crystal  symmetry  case  method  surface energy [J/m^2]
(001) Y3BiO7 surface  P-1  terminated by a half-occupied layer of Bi, with O beneath  r²SCAN  1.28
(001) MgHgZn2S4 surface  I-42m  terminated by a half-occupied layer of Zn, with 2 S beneath  r²SCAN  0.69
(001) Pd3Se surface  Cmcm  terminated by a half-occupied layer of Pd, with Pd2Se beneath  r²SCAN  0.86
BaCu9Ge4  I4/mcm  (001) surface, ending in half a plane of Ba over 2 Cu  r²SCAN  1.02
(010) MgZn2Te3 surface  Cc  MgZnTe2-terminated, with ZnTe beneath  r²SCAN+rVV10  0.46
(001) SrBi6O4(PO4)4 surface  P-1  Bi-terminated, with O beneath  r²SCAN  0.58
(001) BaCu2As2 surface  I4/mmm  terminated by a half-occupied layer of Ba, with As beneath  r²SCAN  0.66
(100) SrBr2 surface  Pnma  Br-terminated, with Br and Sr beneath  r²SCAN+rVV10  0.22
(110) full-Heusler Ru2TiSi surface  -  Ru2TiSi-terminated, with Ru2TiSi beneath  r²SCAN  2.69
(010) Dy3GaS6 surface  Cmc21  terminated by 2 S, with S beneath  r²SCAN  0.97
Li2LaTa2O7  I4/mmm  (103) surface, ending in half a plane of O over O and Li  r²SCAN  0.98
(001) AgP2 surface  P21/c  P-terminated, with Ag beneath  r²SCAN  0.72